Computed values

hydroxylated monoclinic HfO2(-111), with 2.3 terminal OH and 2.3 bridging OH per nm², band of the bend of OH bonded to two Hf (the 2nd highest in wavenumber of 4 such; one mode per cell) at the reacting site after the step O-H* + O-Hf(OH)3* → (O)2Hf(OH)2* + H2O (earlier: HfCl4 binds at O-H and loses Cl as HCl, then H2O replaces the grafted group's Cl with OH, releasing HCl (three times)), 1.3 nm² cell by r2SCAN+rVV10 (remark: such values missed their lab check in r2SCAN+rVV10; the product may have lower forms) -> harmonic wavenumber 928 cm-1, harmonic wavenumber with D in place of H 672 cm-1
gaseous SbCl2(NHMe), name: dichloro(methylamido)antimony by binary-encounter-Bethe (BEB) theory on G0W0 levels//ωB97X-D3(BJ) (remark: this method missed its lab check) -> peak total electron-impact ionization cross section 17.0 Å²